First-principles data

Task: estimate the r2SCAN+rVV10 result for the band of the O-H stretch of hydrogen-bonded OH bonded to Si (one mode per cell) at the reacting site after the step O-HfCl3* + O → O-HfOCl2* + Cl (earlier: HfCl4 binds at O-H and loses Cl as HCl) on α-cristobalite SiO2(101) surface with 4.9 single silanol groups per nm² (1.6 nm² cell) (remark: such values missed their lab check in r2SCAN+rVV10; the product may have lower forms).
Answer: harmonic wavenumber 3373 cm-1 and harmonic wavenumber with D in place of H 2465 cm-1